Computed values

Q: What does r²SCAN molecular dynamics give for the recoil ejection of O from the surface of adsorbate-free monoclinic HfO2(-111) (PKA: O with 4 O–Hf bonds to the surface, depth from topmost atom: 1.94 Å, E_PKA = 13.7 eV, direction: outward normal, cell: 1.31 nm², temperature: 0 K, one trajectory)?
A: The force pulling the O back (at 4.26 fs) is 3.92 eV/Å, the force pulling the O back (at 8.87 fs) is 4.70 eV/Å, the force pulling the O back (at 13.15 fs) is 5.21 eV/Å, the force pulling the O back (at 19.19 fs) is 2.00 eV/Å, the force pulling the O back (at 26.17 fs) is 2.28 eV/Å and the force pulling the O back (at 32.69 fs) is 2.07 eV/Å.

Task: estimate the r²SCAN molecular dynamics result for the recoil ejection of O from the surface of clean Ge(100)-p(2×2) buckled-dimer surface after addition of 1.6 O atoms per nm² (PKA: O with 2 O–Ge bonds to the surface, depth from topmost atom: 0.10 Å, E_PKA = 7.325 eV, direction: outward normal, cell: 1.28 nm², temperature: 0 K, one trajectory).
Answer: force pulling the O back (at 5.93 fs) 4.64 eV/Å, force pulling the O back (at 13.09 fs) 4.68 eV/Å, force pulling the O back (at 22.77 fs) 1.22 eV/Å, force pulling the O back (at 34.34 fs) 0.78 eV/Å, force pulling the O back (at 47.28 fs) 0.45 eV/Å and force pulling the O back (at 63.71 fs) 0.22 eV/Å

Task: estimate the r²SCAN molecular dynamics result for the recoil ejection of O from the surface of initially bare cubic TaN(100), then modified (added O: 10.4 per nm²) (single recoil event of 9.677 eV, outermost O knocked outward at 0° to the surface normal, 2 O-Ta bonds to the substrate, 0.77 nm² supercell at 0 K).
Answer: force pulling the O back (at 5.14 fs) 5.76 eV/Å, force pulling the O back (at 11.28 fs) 5.98 eV/Å, force pulling the O back (at 19.58 fs) 2.84 eV/Å, force pulling the O back (at 30.57 fs) 1.41 eV/Å, force pulling the O back (at 44.23 fs) 0.68 eV/Å and force pulling the O back (at 60.1 fs) 0.25 eV/Å

Task: estimate the r²SCAN molecular dynamics result for the recoil ejection of O from the surface of bare tetragonal SrTiO3(001), TiO2-ended (kick along the outward normal to the O atom, which has 2 O-Sr and 2 O-Ti bonds to the surface and is outermost, 1.21 nm² cell at 0 K, one trajectory after a recoil of 10.23 eV).
Answer: force pulling the O back (at 4.9 fs) 2.30 eV/Å, force pulling the O back (at 10.1 fs) 4.30 eV/Å, force pulling the O back (at 15.01 fs) 4.76 eV/Å, force pulling the O back (at 22.09 fs) 2.54 eV/Å, force pulling the O back (at 30.63 fs) 2.19 eV/Å and force pulling the O back (at 41.09 fs) 1.60 eV/Å